First-principles data

Compound & System & Theory & Average bond distance r(Re–F) [angstrom] & Mean Re–oxo bond distance [angstrom] & Average rhenium–water bond length [angstrom] & Number of solute–outer water hydrogen bonds with the solute as donor & no. of H-bonds accepted from outer H₂O \\
\hline
[ReO$_2$F$_3$(H$_2$O)] in water & six-coordinate octahedral, total spin 0 & B3LYP-D4/C-PCM with 12 explicit outer waters & 1.917 & 1.696 & 2.094 & 2 & 1 \\